Computed values

Formula	Case	Theory	Remark	C_Q (e²qQ/h) of ¹⁷O [MHz]
amorphous InGaZnO4	O atom (bonded to 2 In, 1 Ga and 1 Zn at 1.86 to 2.29 Å), defect-free, quenched sample 1	HSE06 on r2SCAN geometries	such values missed their lab check; a learned potential made the glass	-2.27